Computed values

4H-SiC (space group P63mc) by DFT (r2SCAN) -> rms displacement along one axis at 0 K (Si) 0.039 Å, rms displacement along one axis at 0 K (C) 0.047 Å
Mn$_{2}$FeSbO$_{6}$ (space group P2$_{1}$/c) by r2SCAN+U -> rms displacement along one axis at 0 K (Mn) 0.045 Å, rms displacement along one axis at 0 K (Fe) 0.039 Å, rms displacement along one axis at 0 K (Sb) 0.028 Å, rms displacement along one axis at 0 K (O) 0.057 Å
Mn5SiB2 (space group I4/mcm) by DFT (r2SCAN) -> rms displacement along one axis at 0 K (Mn) 0.037 Å, rms displacement along one axis at 0 K (Si) 0.043 Å, rms displacement along one axis at 0 K (B) 0.056 Å
ZrVP (space group Pnma) by DFT (r2SCAN) -> rms displacement along one axis at 0 K (Zr) 0.032 Å, rms displacement along one axis at 0 K (V) 0.038 Å, rms displacement along one axis at 0 K (P) 0.043 Å
La$_{3}$Ni (space group Pnma) by DFT (r2SCAN) -> rms displacement along one axis at 0 K (La) 0.046 Å, rms displacement along one axis at 0 K (Ni) 0.061 Å
Ti$_{5}$CuSb$_{2}$ (space group I4/mcm) by DFT (r2SCAN) -> rms displacement along one axis at 0 K (Ti) 0.045 Å, rms displacement along one axis at 0 K (Cu) 0.043 Å, rms displacement along one axis at 0 K (Sb) 0.035 Å
YRu$_{2}$Ge$_{2}$ (space group I4/mmm) by DFT (r2SCAN) -> rms displacement along one axis at 0 K (Y) 0.043 Å, rms displacement along one axis at 0 K (Ru) 0.033 Å, rms displacement along one axis at 0 K (Ge) 0.037 Å
brownmillerite tetracalcium aluminoferrite by r2SCAN+U -> rms displacement along one axis at 0 K (Ca) 0.049 Å, rms displacement along one axis at 0 K (Fe) 0.040 Å, rms displacement along one axis at 0 K (Al) 0.043 Å, rms displacement along one axis at 0 K (O) 0.058 Å